Computed values

wurtzite aluminum nitride, substitutional silicon impurity at the aluminum site adjacent to an aluminum monovacancy, charge 0, spin 1, about C1 symmetry, nucleus: Al with 4 N at 1.86 to 1.92 Å, 5.03 Å from the atom with the most spin by PBEsol on HSE06 geometries => ²⁷Al quadrupolar coupling constant -4.11 MHz, spin-up minus spin-down electron count in the atom's Voronoi cell 0.002 electrons